Computed values

At the HSE12 level, wurtzite-derived ZnSiN$_{2}$ shows a calculated widest gap near the Fermi level of 5.324 eV and a calculated gap between filled and empty levels of 5.324 eV.
According to B1WC, In3GaSe4 (P1) has a calculated widest gap near the Fermi level of 1.241 eV and a calculated gap between filled and empty levels of 1.241 eV.
At the HSE06 level, Al substituting for Zn in Ba2ZnNAs (P21/m) (1 in 8) shows a calculated widest gap near the Fermi level of 1.010 eV and a largest spin moment on one atom of 0.014 μB.
At the PBEsol level, Ge substituting for In in GdInO$_{3}$ (P6$_{3}$cm) (1 out of 6) shows a calculated widest gap near the Fermi level of 1.638 eV and a calculated gap between filled and empty levels of 0.000 eV.
According to HSE06, Ge substituting for B in Li$_{2}$BF$_{5}$ (Fddd) (1 out of 4) has a calculated widest gap near the Fermi level of 4.177 eV, a calculated gap between filled and empty levels of 2.745 eV, a net spin moment of the cell of 1 μB and a largest spin moment on one atom of 0.399 μB.
Experimentally, undoped SbSeI (SbSI type, Pnma) has a band gap of 1.61 eV. At the B3LYP level, Te substituting for I in SbSeI (Pnma) (dopant: Te, 12.5%) shows a calculated widest gap near the Fermi level of 0.954 eV, a net spin moment of the cell of 1 μB and a largest spin moment on one atom of 0.425 μB.
According to HSE06, O substituting for F in K2PdF4 (P4/mmm) (1 in 16) has a calculated widest gap near the Fermi level of 2.528 eV, a calculated gap between filled and empty levels of 2.528 eV, a net spin moment of the cell of 1 μB and a largest spin moment on one atom of 0.620 μB.
According to HSE06, Ga substituting for In in InAl$_{3}$BAs$_{5}$ (R3m) (1 out of 4) has a calculated widest gap near the Fermi level of 0.501 eV and a calculated gap between filled and empty levels of 0.501 eV.
At the DD-r²SCANH level, a neutral missing Cd atom in CsCuCdSe$_{2}$ (C2/m) (30 atoms/cell) shows a calculated widest gap near the Fermi level of 2.333 eV and a calculated gap between filled and empty levels of 2.333 eV.
Experimentally, undoped SiO2 (α-quartz, P3121) has a band gap of 8.9 eV. At the HSE06 level, Ga substituting for Si in SiO$_{2}$ (R$\bar{3}$) (dopant: Ga, 16.7%) shows a calculated widest gap near the Fermi level of 4.752 eV, a calculated gap between filled and empty levels of 2.060 eV, a net spin moment of the cell of 1 μB and a largest spin moment on one atom of 0.413 μB.
According to optPBE-vdW, Te substituting for S (site 2 of 8) in Ag$_{2}$CdZn$_{3}$Ga$_{2}$S$_{8}$ (P1) (1 out of 16) has a calculated widest gap near the Fermi level of 1.291 eV and a calculated gap between filled and empty levels of 1.291 eV.
According to r²SCAN, K2AgCuTe2 (P-6m2) has a calculated widest gap near the Fermi level of 0.833 eV and a calculated gap between filled and empty levels of 0.833 eV.